Calculated properties

- Mo$_2$N$_6$Nb$_3$Zr (space group P3m1), under biaxial strain of +1.2% in the (0001) plane: DFT-PBE density of electronic states g(E) within roughly 0.4 eV on either side of the Fermi level 0.402 states/eV per atom, E(ε) − E(0) 5.645 meV/atom, average of the two in-plane principal stresses (tension taken as positive) 6.809 GPa
- SSeZn$_2$ (space group P3m1), (0001)-plane biaxial strain: +1.5%, cell clamped out of plane: DFT (LDA) lowest zone-center optical phonon frequency (negative if imaginary) 63.60 cm⁻¹, one-third of the trace of the high-frequency dielectric tensor 6.690, long-wavelength index of refraction (isotropic average) 2.587